Within r2SCAN+U+rVV10, the (01-1) surface of KTiCl3 (space group P1) (ending in K2Cl3 over K, from the bulk band edges) is found to have a VBM depth below vacuum of 3.68 eV.

A fluorine-for-selenium substitution in YBO2Se (space group #36) (optimal growth conditions for forming the defect) was studied in r2SCAN with HSE06 band edges (remark: further charges may be stable), where its E_f(q = +1, EF = E_VBM) equals 0.03 eV.

Within r2SCAN+rVV10, C5H9CdClN2S3(001) (space group #2) (outermost layer H (out of CH2), subsurface H (out of CH), C (out of CH), CH (out of CH2) and 2 H) is found to have a displacement of surface hydrogen atoms away from the middle of the slab of -0.15 Å.

The (001) surface of ZnGa2TeS3 (space group P1) (ending in half a plane of Ga over 2 S, from the bulk band edges) was studied in hybrid DFT (HSE06), where its VBM depth below vacuum equals 6.87 eV.

A neodymium-for-mercury substitution in In2HgCu2S5 (space group #8) was studied in hybrid DFT (HSE06) (remark: 4f levels left out), where its (+1/0) level relative to the valence band maximum equals 0.74 eV and its (+1/0) level's depth below the conduction band minimum equals 0.00 eV.

An antimony-for-germanium substitution in Mg6GeO8 (space group #225) was studied in r2SCAN with HSE06 band edges (remark: further charges may be stable), where its number of unpaired electrons in the +1 charge state equals 0.00 and its number of unpaired electrons in the 0 charge state equals 1.

Within hybrid DFT (HSE06), S on O's site next to Zr on Ga's site in beta-Ga2O3 (space group C2/m) is found to have a defect magnetic moment μ in the q = +3 state of 0 μB and a defect magnetic moment μ in the q = +1 state of 0 μB.

A lanthanum-for-strontium substitution in ZrSrO3 (space group #62) was studied in r2SCAN with HSE06 band edges (remark: further charges may be stable), where its number of unpaired electrons in the +1 charge state equals 0.00 and its number of unpaired electrons in the 0 charge state equals 1.